| formula | symmetry | system | functional | remark | result |
|---|---|---|---|---|---|
| CsLiSeO4 | F-43m | (110) surface, 14.4 Å film | DFT (LDA) | - | valence band maximum below the vacuum level 6.75 eV |
| As2 Ga1 In3 N2 | Amm2, orthorhombic | neutral vacant As site, 32-atom host supercell | DFT (r2SCAN) | - | DOS within ~0.4 eV of EF 0.181 states/eV per atom |
| rock-salt zirconium carbide | - | Pb on the Zr site, on 1 of 16 sublattice sites | hybrid DFT (HSE06) | - | DOS within ~0.4 eV of EF 0.138 states/eV per atom |
| Al2 Ni2 Se5 | P-3m1, trigonal | ultrathin sheet, 2L | hybrid DFT (HSE06) | not the ground state; doubtful | DOS within ~0.2 eV of EF 0.301 states/eV per atom |
| Ni3 Pt1 Si4 | P21/m, monoclinic | - | r2SCAN+rVV10 | - | DOS within ~0.4 eV of EF 0.271 states/eV per atom |
| Ag2Ge4As5P | P1 | - | SevenNet-0 (machine-learned potential) | - | mean atomic volume 24.0 Å³/atom |
| Cu1 Pd3 Pt2 (110) surface | P4/mmm, tetragonal | film thickness 7.8 Å | HSEsol | doubtful: it includes the strain energy of another functional's geometry | E_surf 1.90 J/m² |
| C4 Nb2 Ti3 | C2/m, monoclinic | - | PET-OMat-S (machine-learned potential) | - | mean atomic volume 11.7 Å³/atom |
| titanium ditelluride (TiTe2) | P63mc, hexagonal | ultrathin sheet, 4L | r2SCAN+D3(BJ) | - | cleaving energy 0.42 J/m² |
| Ba1 Se2 Te1 | C2/c, monoclinic | neutral Te-on-Se antisite, 32-atom host supercell | HISS | - | calculated largest gap near EF 1.159 eV; calculated HOMO-LUMO gap 1.159 eV |
| Ca2 Ir2 La1 Y1 Zn2 | C2, monoclinic | - | SevenNet-l3i5 (machine-learned potential) | - | Hill-averaged shear modulus GH 20.33 GPa; aggregate Young's modulus Y (VRH) 54.99 GPa; highest Γ-point phonon frequency of the simulation cell 194.6 1/cm; ΔE_mix vs. Amm2 CaLaIrZn and Amm2 CaYIrZn 0.284 meV/atom; Poisson's ratio from the Hill-averaged bulk and shear moduli 0.352; polycrystalline longitudinal elastic wave velocity vl 3.554 km/s |
| Ge1 O8 Zr3 | Fmm2, orthorhombic | P on the O site (3-fold site), on 1 of 16 sublattice sites | MACE-MPA-0+D3(BJ) (machine-learned potential) | - | substitution energy 7.30 eV |